- bare InP(110), surface In atom (bonded to 3 P, and to O of the adsorbate; 2.5 Å below the adsorbate-free surface's top heavy atom) beside intact adsorbed O2, coverage 0.68 per nm²: r²SCAN+rVV10 (remark: a bond of the surface opens) distance from In to its nearest bonded P neighbour 2.51 Å, In-P bond length (max) 2.54 Å, substrate–adsorbate bond distance d(In–O) 2.14 Å